Simulation summary

With RPBE ΔSCF on r²SCAN+rVV10 geometries, we obtain for a surface Ru atom (bonded to 9 Ru, and to C of the adsorbate; 1.1 Å below the adsorbate-free surface's top heavy atom) beside reacted GaEt3 (split into C4H10Ga (on Ru) and C2H5 (on Ru)) on Ru(0001)-(2×2) with 0.25 ML of O in hcp sites (adsorbed at an areal density of 0.99/nm²) (remark: its lab check passed, but had no case like this; other products may be lower) a core-level Ru 3d5/2 binding energy (from the Fermi level, calibrated to one measured line) of 279.60 eV and a core-level Ru 3d5/2 binding-energy shift (relative to the substrate's own line) of -0.40 eV.